We ran SevenNet-0 (machine-learned potential) on a neutral B interstitial in Ba3Ti2InO9 in P-3m1 (30-atom cell, from the pure elements) and found that its formation energy is -4.0 eV.

We ran LDA on SrPt3P in C2/m and found that its density of states within about 0.4 eV of the Fermi level is 0.410 states/eV per atom.

When a (100)-oriented tetragonal BaWFeP2 surface in I-4m2, No. 119 (5.8 Å film) is calculated with LDA, the magnetic moment is 0.3 μB/atom.

When CsLiCdTe2 in I-4m2 is calculated with HSE06, the calculated widest gap near the Fermi level is 2.389 eV and the calculated gap between filled and empty levels is 2.389 eV.

We ran PBEsol on a (110)-oriented tetragonal Y3ScIr4 surface in P4/mmm, No. 123 (6.9 Å film) and found that its surface energy is 1.7 J/m2.

We ran LDA on a (11-20)-oriented rhombohedral ZnInPS surface in R3m, No. 160 (4.0 Å film) (remark: doubtful: it includes the strain energy of another functional's geometry) and found that its surface energy is 0.5 J/m2.

We ran PBEsol+DMFT on the (010) surface of ScRhGe in Pnma (6.2 Å film) and found that its largest lasting moment of a d shell in the paramagnet is 0.048 μB and its largest instantaneous moment of a d shell is 1.180 μB.

When a (110)-oriented tetragonal Ag7Cu3 surface in P4mm, No. 99 (8.0 Å film) is calculated with PBEsol, the calculated band gap is 0.0 eV.